Calculated properties

DFT (r2SCAN) gives Sm-type Dy an orbital-resolved DOS at E_F for Dy 5d (eV⁻¹ per Dy atom) of 0.70. DFT (r2SCAN) predicts that Sm₄Ge₃S₁₂ (space group R3c, #161) has a density-of-states mass of conduction electrons of 7.4 m_e, an effective conduction band density of states (300 K) of 5e+20 per cm³, an energy offset of the second conduction band from the first of 0.00 eV, a m_h of 1.8 m_e, a m_dh* of 3.2 m_e and an effective density of states in the valence band at 300 K of 1.4e+20 per cm³. DFT (r2SCAN) predicts that Ca2Rh5GaSi2 (space group P4/mbm) has an average volume per atom of 15.8 Å³ per atom. DFT (r2SCAN) predicts that SrLaIn (space group P3m1) has a CIELAB lightness L* of 77, a CIE 1976 a* coordinate of 0.00, a CIELAB b* of 5 and a C* value in CIELAB color space of 5. r2SCAN+rVV10 shifted to the HSE06 gap predicts that BaSrSeS (space group R3m, #160) has a direct-transition absorption onset at α = 1 × 10⁴ cm⁻¹ of 3.38 eV, a computed absorption onset energy minus bandgap of 0.40 eV, a direct-transition absorption onset at α = 10 × 10⁴ cm⁻¹ of 3.56 eV, an optical absorption coefficient for vertical transitions at a wavelength of 589 nm of 0.00 per μm and an ideal solar conversion efficiency of a 0.5 micron thick PV cell without phonon-assisted absorption of 1.6 %. DFT (r2SCAN) predicts that Ti₂Co₂IrPtAl₂ (space group P-4m2, #115) has a stiffness matrix element C11 of 350 GPa, a stiffness matrix element C12 of 91.4 GPa, a stiffness matrix element C13 of 156 GPa, a stiffness matrix element C33 of 283 GPa, a stiffness matrix element C44 of 132 GPa and a stiffness matrix element C66 of 66.3 GPa. DFT (r2SCAN) gives SrHg₂Sn₂ (space group C2/m, #12) a real part of the dielectric function at 633 nm of -3.8 and an ε_2 at 633 nm of 28. hybrid DFT (HSE06) gives Hg2Mn3O8 (space group C2/m) a computed E_g^dir of 2.82 eV and a computed band gap with SOC of 2.66 eV.